{"compound": "shorted metal-ferroelectric-metal structure of Pca2_1 ZrO2(001) with Mo(110) as top and bottom electrodes", "system": "8 cation planes thick, bcc Mo strained to fit the film, abrupt single-domain model, polarization counted from cubic fluorite, with 1/2 H added for each outermost cation at its top interface, polarized toward the top interface, planes counted from the interface that the polarization points away from", "method": "r²SCAN+rVV10", "remark": "not checked against measurements", "mean cation Bader charge in cation plane 7 [e]": 2.67, "mean cation Bader charge in cation plane 8 [e]": 2.35}
{"compound": "a shorted capacitor of polar (Pca21) ZrO2 (001) between IrAl(110) electrodes", "system": "8 cation planes thick, CsCl-type IrAl strained to fit the film, abrupt single-domain model, polarization counted from cubic fluorite, polarized from bottom to top, with one O moved from the film's outermost layer into the electrode at the bottom interface, one per 80 Å², neutral cell, planes counted from the interface that the polarization points away from", "method": "r²SCAN+rVV10", "remark": "not checked against measurements; an electrode reconstructed", "mean cation Bader charge in cation plane 7 [e]": 2.67, "mean cation Bader charge in cation plane 8 [e]": 2.44}
{"compound": "a shorted capacitor of polar (Pca21) Hf0.5Zr0.5O2 (001) between Ta-ended TaN(111) electrodes", "system": "8 cation planes thick, ordered alloy, rock-salt TaN strained to fit the film, abrupt single-domain model, polarization counted from cubic fluorite, with 1 O added for each outermost cation at its top interface, polarized away from the top interface, planes counted from the interface that the polarization points away from", "method": "r²SCAN+rVV10", "remark": "not checked against measurements", "mean cation Bader charge in cation plane 7 [e]": 2.66, "mean cation Bader charge in cation plane 8 [e]": 2.13}
{"compound": "orthorhombic (Pca2_1) HfO2(001) ferroelectric capacitor with Ti-terminated TiN(111) electrodes at zero bias", "system": "8 cation planes thick, rock-salt TiN strained to fit the film, abrupt single-domain model, polarization counted from cubic fluorite, with 1/2 F added for each outermost cation at its top interface, polarized toward the top interface, planes counted from the interface that the polarization points away from", "method": "r²SCAN+rVV10", "remark": "not checked against measurements", "mean cation Bader charge in cation plane 7 [e]": 2.64, "mean cation Bader charge in cation plane 8 [e]": 2.08}
{"compound": "(0001)-oriented wurtzite Al0.67Sc0.33N between short-circuited titanium-terminated TiN(111) electrodes", "system": "8 cation planes thick, ordered alloy with zigzag chains of the rarer cation, rock-salt TiN strained to fit the film, abrupt single-domain model, polarized from bottom to top, with one added H atom in the bottom electrode, one per 55 Å², neutral cell, planes counted from the interface that the polarization points away from", "method": "r²SCAN+rVV10", "remark": "not checked against measurements; the electrode is strained by up to 5.6%", "mean cation Bader charge in cation plane 7 [e]": 2.22, "mean cation Bader charge in cation plane 8 [e]": 1.74}